Computed values

Si$_{27}$C$_{18}$O$_{45}$H$_{54}$ model of porous organosilicate glass (SiCOH) with two methyls for every three silicon atoms, reaction Si-O + NH3 → Si-NH2 + H-O of one molecule with one Si-O bond, at one 1.63 Å bond picked for a low product, with the attacked Si bonded to 3 O and 1 C, and the leaving O to 2 Si at an angle of 138° to the bond, with the molecule beside it, before it reacts; r²SCAN+rVV10 (remark: the glass is a bond-switching model); Si···O separation of the attacked centre and the leaving atom 1.63 angstrom; distance between the attacked Si and the N of the molecule 3.80 angstrom; distance of the transferred hydrogen atom from the molecule's nitrogen atom 1.02 angstrom; r(leaving O···transferred H) 3.40 angstrom
amorphous Si2N2O, reaction Si-O + HF → Si-F + H-O of one molecule with one Si-O bond, at one 1.63 Å bond picked for a low transition state, with the attacked Si bonded to 3 O and 1 N, and the leaving O to 2 Si at an angle of 122° to the bond, in the product; r²SCAN+rVV10 (remark: a learned potential made the glass; the attacked bond doesn't fully break); Si···O separation of the attacked centre and the leaving atom 1.94 angstrom; distance between the attacked Si and the F of the molecule 1.63 angstrom; distance of the transferred hydrogen atom from the molecule's fluorine atom 2.13 angstrom; r(leaving O···transferred H) 0.99 angstrom
SiO$_2$ (amorphous, ordinary density, from bond switching), reaction Si-O + H2O → Si-OH + H-O of one molecule with one Si-O bond, post-reaction structure for a 1.62 Å scissile bond chosen as representative, where the attacked silicon had 4 O ligands and the leaving oxygen bound 2 Si at 157° to the bond; r²SCAN+rVV10 (remark: the glass is a bond-switching model); Si···O separation of the attacked centre and the leaving atom 2.93 angstrom; distance between the attacked Si and the O of the molecule 1.63 angstrom; distance of the transferred hydrogen atom from the molecule's oxygen atom 3.28 angstrom; r(leaving O···transferred H) 0.97 angstrom